Computed values

Formula & Symmetry & Case & Functional & Remark & Change in rigid work of separation per Y atom relative to the pure crystal [eV] & Peak tensile stress in unrelaxed cleavage [GPa] & Relative change in peak traction with respect to the pure crystal [%] \\
\hline
Al & Fm-3m & cleavage through a sheet of Y on Al sites in the (111) plane, 3.63 Y per nm² or 1 per 4 primitive cells of the plane, neutral cell, cut between atomic planes 2.30 Å apart & DFT-r2SCAN & not checked against measurements & -0.11 & 12.4 & -8.8 \\
Co & P63/mmc & cleavage through a sheet of Y on Co sites in the (0001) plane, 4.78 Y per nm² or 1 per 4 primitive cells of the plane, neutral cell, cut between atomic planes 1.98 Å apart & DFT-PBEsol & not checked against measurements & -1.01 & 28.9 & -20.4 \\